Calculated properties

| crystal | system | theory | remark | result |
|---|---|---|---|---|
| single S atom on free-standing graphene with a six-atom, one-ring hole whose 6 edge atoms are each terminated by one H | activated complex for permeation | r²SCAN+rVV10 | - | net spin magnetic moment μs 0.00 μB |
| amorphous Al₂O₃ with 7.2 OH groups/nm² | C atom (bonded to O and 3 C; one of 4 alike) of intact adsorbed Hf(OtBu)4, adsorbed at an areal density of 0.45/nm² | HSE06 ΔSCF on r²SCAN+rVV10 geometries | not checked against measurements; one small patch, and a learned potential made the glass; the surface is metastable, as it has a lower form; partly dissociated, with a bond stretched by over 18%; a bond of the surface opens | core-level C 1s binding-energy shift (relative to C bonded to O and 3 C in gaseous Hf(OtBu)4) -0.41 eV |